r2SCAN meta-GGA predicts that V₁₂CuB₃₆ (P2/m) (non-spin-polarized) has a V/N of 8 Å^3/atom.